[r2SCAN+U shifted to the HSE06 gap] orthorhombic Ac1 Fe1 O3 [Imma]: absorption threshold for vertical transitions at α = 1 μm⁻¹ = 3.78 eV, theoretical optical absorption onset relative to Eg = 0.09 eV, absorption threshold for vertical transitions at α = 10 μm⁻¹ = 3.92 eV, optical absorption coefficient for vertical transitions at a wavelength of 589 nm = 0.00 per μm, theoretical maximum power conversion efficiency of a 0.5 μm thick solar cell from direct absorption = 0.3 %
[r2SCAN shifted to the HSE06 gap] monoclinic As2 Ca1 O6 [C2/c]: absorption threshold for vertical transitions at α = 1 μm⁻¹ = 5.09 eV, theoretical optical absorption onset relative to Eg = 0.20 eV, absorption threshold for vertical transitions at α = 10 μm⁻¹ = 6.33 eV, optical absorption coefficient for vertical transitions at a wavelength of 589 nm = 0.00 per μm, theoretical maximum power conversion efficiency of a 0.5 μm thick solar cell from direct absorption = 0.0 %
[r2SCAN shifted to the HSE06 gap] tetragonal Ga2 Ge1 N4 Zn1 [I-42m]: absorption threshold for vertical transitions at α = 1 μm⁻¹ = 3.06 eV, theoretical optical absorption onset relative to Eg = 0.06 eV, absorption threshold for vertical transitions at α = 10 μm⁻¹ = 4.05 eV, optical absorption coefficient for vertical transitions at a wavelength of 589 nm = 0.00 per μm, theoretical maximum power conversion efficiency of a 0.5 μm thick solar cell from direct absorption = 4.0 %
[r2SCAN shifted to the HSE06 gap] vanthoffite (Na6Mg(SO4)4): absorption threshold for vertical transitions at α = 1 μm⁻¹ = 8.64 eV, theoretical optical absorption onset relative to Eg = 1.22 eV, absorption threshold for vertical transitions at α = 10 μm⁻¹ = 9.43 eV, optical absorption coefficient for vertical transitions at a wavelength of 589 nm = 0.00 per μm, theoretical maximum power conversion efficiency of a 0.5 μm thick solar cell from direct absorption = 0.0 %